PBEsol gives GeSb2Se4 in R-3m (-0.75% biaxial strain in the (0001) plane) (remark: doubtful) a mean density of states in a window of roughly ±0.2 eV centred on EF of 0.361 states/eV per atom.
PBE predicts that LaPd in Cmcm (on the lattice of LaAu) has a mean density of states in a window of roughly ±0.2 eV centred on EF of 0.825 states/eV per atom and a mean magnitude of the group velocity on the Fermi surface of 4.498 10⁵ m/s.
MS2 predicts that NiSi in Pmmn has a mean density of states in a window of roughly ±0.2 eV centred on EF of 0.259 states/eV per atom and a mean magnitude of the group velocity on the Fermi surface of 6.020 10⁵ m/s.
PBEsol gives ThCr2Si2-type LaPd2As2 (+4.5% biaxial strain in the (001) plane) a mean density of states in a window of roughly ±0.2 eV centred on EF of 0.335 states/eV per atom, a strain energy of 26.82 meV per atom and an avg. in-plane stress (+ = tension) of 4.790 GPa.
rVV10 predicts that SnWSe4 in P2/m (at 3 GPa) has a mean density of states in a window of roughly ±0.2 eV centred on EF of 0.391 states/eV per atom.
PBE+D3(BJ) predicts that TaSnS2Se2 in P3m1 (-2.4% biaxial strain in the (0001) plane, other dimensions held) has a mean density of states in a window of roughly ±0.2 eV centred on EF of 0.296 states/eV per atom and an avg. in-plane stress (+ = tension) of -4.466 GPa.
rVV10 gives α-elemental tin in Fd-3m (remark: doubtful) a mean density of states in a window of roughly ±0.2 eV centred on EF of 0.111 states/eV per atom.
PBE predicts that PtCo3GeSi3 in Pm (remark: doubtful) has a mean density of states in a window of roughly ±0.2 eV centred on EF of 0.330 states/eV per atom.
RPBE predicts that cadmium silicon diarsenide in P3m1 has a mean density of states in a window of roughly ±0.2 eV centred on EF of 0.360 states/eV per atom and a mean magnitude of the group velocity on the Fermi surface of 3.835 10⁵ m/s.
vdW-DF-cx predicts that HfZr2CN2 in P3m1 (+2.4% uniaxial strain along [0001]) has a mean density of states in a window of roughly ±0.2 eV centred on EF of 0.278 states/eV per atom.
PBEsol gives rock-salt hafnium(IV) carbide (+2% biaxial strain in the (001) plane, other dimensions held) a mean density of states in a window of roughly ±0.2 eV centred on EF of 0.144 states/eV per atom, a strain energy of 18.38 meV per atom and an avg. in-plane stress (+ = tension) of 11.59 GPa.
r2SCAN gives GeTa2C2Sn in P3m1 (+0.5% biaxial strain in the (0001) plane) a mean density of states in a window of roughly ±0.2 eV centred on EF of 0.488 states/eV per atom.